Calculated properties

When GaNiInF6 (P312, #149) is calculated with HISS, the minimum optical phonon frequency ω_min at the Γ point (imaginary modes negative) is 49.57 1/cm.

When KAg3HfTe4 (P-43m) is calculated with PET-MAD-S 1.6 (machine-learned potential), the minimum optical phonon frequency ω_min at the Γ point (imaginary modes negative) is 27.54 1/cm.

When TiTaO4 (I-4m2) is calculated with SevenNet-l3i5 (machine-learned potential), the minimum optical phonon frequency ω_min at the Γ point (imaginary modes negative) is 97.77 1/cm.

When PbCuSc (P63mc, #186) is calculated with PBEsol, the minimum optical phonon frequency ω_min at the Γ point (imaginary modes negative) is 74.39 1/cm.

We ran SevenNet-l3i5 (machine-learned potential) on MnFe2Al3 (P4/mmm) and found that its minimum optical phonon frequency ω_min at the Γ point (imaginary modes negative) is 151.3 1/cm.

We ran AM05 on Ba2YNbO6 (Fm-3m) and found that its minimum optical phonon frequency ω_min at the Γ point (imaginary modes negative) is -74.01 1/cm.

When Sn2Ta5C3 (R-3m, #166) is calculated with PET-OMat-S (machine-learned potential), the minimum optical phonon frequency ω_min at the Γ point (imaginary modes negative) is 42.71 1/cm.

We ran PET-OMat-S+D3(BJ) (machine-learned potential) on ZnHg5STe5 (P3m1, #156) and found that its minimum optical phonon frequency ω_min at the Γ point (imaginary modes negative) is 12.89 1/cm.

When IrNi3Co4 (P2/m, #10) is calculated with SevenNet-l3i5 (machine-learned potential), the minimum optical phonon frequency ω_min at the Γ point (imaginary modes negative) is 58.39 1/cm.

We ran SevenNet-0 (machine-learned potential) on Fe6MnGe (P-6m2, #187) and found that its minimum optical phonon frequency ω_min at the Γ point (imaginary modes negative) is 87.06 1/cm.

When K2TaBr6 (Fm-3m) is calculated with PET-MAD-S 1.6 (machine-learned potential), the minimum optical phonon frequency ω_min at the Γ point (imaginary modes negative) is -26.39 1/cm.

When Pt3Se2 (R32) is calculated with rev-vdW-DF2, the minimum optical phonon frequency ω_min at the Γ point (imaginary modes negative) is 105.2 1/cm.

We ran PET-OMat-S (machine-learned potential) on YCdAl (P63/mmc) and found that its minimum optical phonon frequency ω_min at the Γ point (imaginary modes negative) is -98.78 1/cm.

When TaGaBa2O6 (Fm-3m, #225) is calculated with SevenNet-l3i5 (machine-learned potential), the minimum optical phonon frequency ω_min at the Γ point (imaginary modes negative) is 121.8 1/cm.

When TaCs4Sb3N8 (P-4, #81) is calculated with MACE-MPA-0 (machine-learned potential), the minimum optical phonon frequency ω_min at the Γ point (imaginary modes negative) is -25.64 1/cm.

When CBr3F (Pnma, #62) (at 1.5 GPa) is calculated with rVV10, the minimum optical phonon frequency ω_min at the Γ point (imaginary modes negative) is 24.24 1/cm.